high-temperature monoclinic CrI3 was studied in r2SCAN+U+rVV10, where its principal component of the electric field gradient at the chromium site equals 0.22 ×10²¹ V/m², its electric field gradient asymmetry η at the chromium nucleus equals 0.50, its Cr NQCC (absolute value) equals 0.783 MHz and its Cr NQR frequency ν_NQR (highest line) equals 0.408 MHz.
La3Pt2Ge4 in #12 was studied in DFT-r2SCAN, where its reflectance at 450 nm equals 44 %, its reflectance at 550 nm equals 48 %, its reflectance at 633 nm equals 50 % and its reflectance at 650 nm equals 51 %.